Calculated properties

reaction Rh(EtCp)(chd)* → Rh(chd)* + (EtCp)* on Rh(211) precovered with 7.3 CO per nm², 1.78 nm² cell, chd: 1,3-cyclohexadiene by harmonic transition-state theory on RPBE//rev-vdW-DF2 (remark: the barrier may be far too high, as the path may not begin at the reactant's lowest pose; a lower path may have been missed; may be too fast, as any rise to the separated fragments isn't counted; the reactant is unbound in this method, so this means little) → log10 of the forward rate constant in s⁻¹ (200 °C) -14.7, log10 of the forward rate constant in s⁻¹ (300 °C) -10.1, log10 of the forward rate constant in s⁻¹ (400 °C) -6.9
the reaction AlH3(N(CH3)3)* → AlH3* + N(CH3)3* on Ru(0001) precovered with 11.8 F per nm², 1.02 nm² cell by harmonic transition-state theory on RPBE//rev-vdW-DF2 (remark: an adsorbed state may be short-lived; it may split as it lands; only an estimate, as no saddle converged; may be too fast, as any rise to the separated fragments isn't counted) → log10 of the forward rate constant in s⁻¹ (200 °C) -6.8, log10 of the forward rate constant in s⁻¹ (300 °C) -3.1, log10 of the forward rate constant in s⁻¹ (400 °C) -0.5
reaction Ir(EtCp)(chd)* → Ir(cyclo[CH2CHCHCHCHCH])(EtCp)* + H* on Ir(100), chd: 1,3-cyclohexadiene by harmonic transition-state theory on optB88-vdW//rev-vdW-DF2 (remark: the same calculation in rev-vdW-DF2 missed its lab check on barriers; an adsorbed state has a lower form, perhaps behind a barrier) → log10 of the forward rate constant in s⁻¹ (200 °C) 6.2, log10 of the forward rate constant in s⁻¹ (300 °C) 7.4, log10 of the forward rate constant in s⁻¹ (400 °C) 8.2